According to r²SCAN, Mg2Zn3O5 [Imm2] has an electron effective mass m* of 0.28 m_e.

At the MGGAC level, FrRbKH3 [C2/m] (remark: doubtful) shows an electron effective mass m* of 0.53 m_e.

At the SCAN+rVV10 level, LiSiNO [R3m] shows an electron effective mass m* of 0.47 m_e.

At the PBEsol level, Y2ScCuAg2O6 [C2] shows an electron effective mass m* of 0.66 m_e.

At the HSE06 level, Al4PN3 [P-43m] shows an electron effective mass m* of 0.22 m_e.

According to r²SCAN, BaSr3Sn4O12 [P4/mmm] has an electron effective mass m* of 0.22 m_e.

According to PBEsol, RbAgCdTe2 [I-4m2] has an electron effective mass m* of 0.13 m_e.

According to PBEsol, SrPb3Te4 [Cmmm] (remark: doubtful) has an electron effective mass m* of 0.13 m_e.